DFT results

* YAlF6 (Fm-3m, #225): PET-MAD-S 1.6+D3(BJ) (machine-learned potential) modulus of rigidity (Hill average) 43.24 GPa, modulus of elasticity (Hill average) 113.0 GPa, C11 253.4 GPa, C12 19.25 GPa, C44 18.83 GPa, ν_H 0.306
* Sb3GaS4Te2 (Cm, #8): SevenNet-0 (machine-learned potential) atomic volume 32.8 Å3/atom
* Pb4SnS5 (C2/m): r²SCAN (remark: doubtful) average electron effective mass 0.15 m0
* NaLi2Sb (R3m): PET-OMat-S (machine-learned potential) modulus of rigidity (Hill average) 13.12 GPa, modulus of elasticity (Hill average) 31.50 GPa, C11 61.65 GPa, C12 11.42 GPa, C13 1.74 GPa, C33 24.27 GPa
* Li2AcBSe2S2 (Fmm2, #42): AK13 average ε_∞ 5.064, zero-frequency electronic refractive index (directional average) 2.250
* RuCu2Al3 (P4/mmm, #123): LDA atomic volume 12.7 Å3/atom
* PCl2Br (P1, #1): RPA@r²SCAN (remark: doubtful: it includes the strain energy of another functional's geometry) formation energy -0.65 eV/atom
* Sr2IrPtCN (F222, #22): LDA (remark: doubtful: the cell and its end members may not have kept one structure) mixing energy relative to Sr2IrPtN2 and Sr2IrPtC2 in the Pmmm structure -47.66 meV/atom